DFT results

## tantalum pentoxide (Pmmn, orthorhombic)
PBEsol results
relative energy E_rel (reference: Pmm2 structure): -29.71 meV atom⁻¹